Calculations on Cu8SbAs3 [Amm2, #38] with DFT (PBE) yield a cell length a of 3.865 Å, a b-axis lattice constant of 7.759 Å and a c-axis length of 12.03 Å.

Calculations on C replacing N (next to 5 Hf and 1 Zr) in ZrHf3N4 [I4/mmm, #139] (12.5% C substitution) with DFT (PBE) yield a cell length a of 4.564 Å, a c-axis length of 9.137 Å, a ⟨d⟩ from the doped site to its 6 NNs of 2.259 Å and a relative change in mean atomic volume of 1.014 %.

With DFT (PBE), we obtain for F substituting for O (site 3 of 8) in LiCuPO4 [P-1] (1 in 16) a cell length a of 5.743 Å, a b-axis lattice constant of 6.121 Å, a c-axis length of 9.452 Å, an average nearest-neighbor distance at the doped site of 1.644 Å and a relative change in mean atomic volume of 0.853 %.

Calculations on Mg3Hg2S2Te3 [Cm, #8] with DFT (PBEsol) yield a cell length a of 7.554 Å, a b-axis lattice constant of 4.374 Å, a c-axis length of 18.18 Å, a density ρ of 5.142 g cm⁻³, a mean NN distance of 2.648 Å and a mean Mg–neighbor distance (4 nearest neighbors) of 2.710 Å.

With DFT (PBEsol), we obtain for Zn substituting for Li in LiHS [Ama2] (1 in 16) a cell length a of 6.131 Å, a b-axis lattice constant of 5.433 Å, a c-axis length of 5.397 Å, a ⟨d⟩ from the doped site to its 4 NNs of 2.344 Å and a relative change in mean atomic volume of -1.508 %.

Calculations on W substituting for Ta in M'-YTaO4 [P2/c] (1 in 4) with DFT (PBEsol) yield a cell length a of 5.106 Å, a b-axis lattice constant of 5.430 Å, a c-axis length of 5.275 Å, a ⟨d⟩ from the doped site to its 6 NNs of 2.005 Å and a relative change in mean atomic volume of -0.093 %.

With DFT (PBE), we obtain for InGaAlAs3 [Cm] a cell length a of 13.80 Å, a b-axis lattice constant of 4.162 Å and a c-axis length of 5.889 Å.

As measured, Ti2N (I41/amd) has a = 4.14, c = 8.805 Å (α, tetragonal). With DFT (PBEsol), we obtain for delta′-Ti2N [I41/amd] a cell length a of 4.108 Å and a c-axis length of 8.775 Å.

Calculations on CrMoB8 [C2/m, #12] with DFT (PBE) yield a cell length a of 7.464 Å, a b-axis lattice constant of 2.912 Å and a c-axis length of 7.441 Å.

Experiment gives Os (P63/mmc) a = 2.74, c = 4.32 Å (hcp, 298 K). Calculations on Os [P63/mmc] with DFT (PBEsol) yield a cell length a of 2.729 Å and a c-axis length of 4.311 Å.

Experimentally, ZrN (Fm-3m) has a = 4.56 Å (cubic, 298 K) and a density of 7.349 g/cm³ (NaCl type, X-ray density). With DFT (PBE), we obtain for B1 zirconium nitride a cell length a of 4.584 Å, a density ρ of 7.255 g cm⁻³, a mean NN distance of 2.292 Å and a shortest nearest-neighbor distance of 2.292 Å.

With DFT (LDA), we obtain for MoSrBaO4 [I4mm, #107] a cell length a of 3.905 Å, a c-axis length of 13.07 Å, a density ρ of 6.412 g cm⁻³, a mean NN distance of 2.153 Å and a mean Mo–neighbor distance (6 nearest neighbors) of 1.996 Å.